* Sc$_2$AuAl$_3$ (space group R$\bar{3}$m): rSCAN (remark: doubtful: it includes the strain energy of another functional's geometry) formation enthalpy -0.67 eV atom⁻¹